Computed values

At the r2SCAN+rVV10 level, a (211)-oriented surface of Rb2CdSnTe4 (I-42m) shows a specific surface energy of 0.4 J/m2. According to r2SCAN+rVV10, Nb4WSe10 (R3m) has a ΔH_f of -0.9 eV per atom. According to r2SCAN+rVV10, FeNbSe3 (P21/m) has an energy cost of exfoliation per unit area (ΔE_exf) of 20.84 meV/Å². At the DFT-HSE06 level, CaY2O4 (Pnma) shows a net spin moment of 0.0 μB/atom. According to DFT-r2SCAN, a neutral O vacancy (V(O)) in Sr2NiIrO6 (I4/m) (oxygen chemical potential at its upper limit) has an energy of formation of 3.0 eV. At the r2SCAN+U level, Mo2O3 (R-3c) shows an average volume per atom of 12 Å3/atom. According to DFT-r2SCAN, a neutral Zn vacancy in Heusler CuAuZn2 (Fm-3m) has a total magnetic moment change ΔM upon vacancy formation of 0.00 Bohr magnetons. At the DFT-r2SCAN level, a (001)-oriented surface of MgB2C2 (Ibam) (remark: may be polar) shows a specific surface energy of 1.7 J/m2. At the DFT-HSE06 level, MgGaAlO4 (Imma) shows a calculated minimum vertical gap between the valence and conduction bands of 5.30 eV. At the r2SCAN+rVV10 level, NaGeSbTe3 (Cm) shows a net spin moment of 0.0 μB/atom. At the DFT-r2SCAN level, a (11-1)-oriented surface of In3AsO7 (P21/m) shows a specific surface energy of 1.3 J/m2. According to a search for hops corrected in HSE06 (with a learned potential, which alone relaxed some or all structures), Sr2NiMoO6 (I4/m) (remark: here with no correction for the supercell's size) has a lowest barrier to long-range interstitial Cu migration with the HSE06 hybrid functional of 0.625 eV. According to DFT-r2SCAN, In2Ti2O7 (C2/m) has a K_0 of 142 GPa. According to r2SCAN+rVV10, Ca16Mg7ReBi16 (P1) has a maximum local moment m_max of 2.73 Bohr magnetons, a magnetization of 0.00 T and an energy of the lowest non-ferromagnetic order relative to the ferromagnetic state of -10 meV per magnetic atom. At the DFT-r2SCAN level, Tl4Nb4O13 (R3m) shows a net spin moment of 0.1 μB/atom. At the DFT-HSE06 level, AsSe2 (C2) shows a calculated minimum vertical gap between the valence and conduction bands of 1.89 eV and a calculated SOC-corrected band gap of 1.73 eV.